Calculated properties

TaNb$_{5}$C$_{6}$ in R32 / PET-OMat-S (machine-learned potential) (remark: doubtful: the cells may differ in a second way, such as a distortion that only some of them made, so their differences needn't come from the stated change) / E$_{form}$ -0.39 eV per atom
Hf$_{5}$Bi$_{4}$ in I4/m / DFT (PBEsol) / E$_{form}$ -0.20 eV per atom
Ga$_{2}$Al$_{4}$Sb$_{3}$As$_{3}$ in Cm / DFT (PBEsol) / E$_{form}$ -0.20 eV per atom
VRuCu2 in P4/mmm / RPA@PBEsol (remark: doubtful: it includes the strain energy of another functional's geometry) / E$_{form}$ 0.02 eV per atom
AuRhO2 in R-3m / BLYP / E$_{form}$ -0.65 eV per atom
AmOI, sheet / DFT (r2SCAN) / E$_{form}$ -2.62 eV per atom
MgGaScSe2STe in P1 / hybrid DFT (HSE06) / E$_{form}$ -1.15 eV per atom
Cr3B4 in Immm / DFT (r2SCAN) / E$_{form}$ -0.36 eV per atom; vs lab value: formation enthalpy -281.2 kJ/mol (orthorhombic, 298 K)
YAu in Cmcm / PET-OMat-S (machine-learned potential) / E$_{form}$ -0.92 eV per atom
Ta2HfVC3 in Cm / DFT (LDA) (remark: doubtful: it includes the strain energy of another functional's geometry) / E$_{form}$ -0.70 eV per atom
ordered Ga$_{0.5}$Al$_{0.375}$In$_{0.125}$As$_{0.75}$P$_{0.25}$ in Cm / DFT (r2SCAN) / E$_{form}$ -0.51 eV per atom
V2MoFe in Fm-3m / hybrid DFT (HSE06) / E$_{form}$ 0.14 eV per atom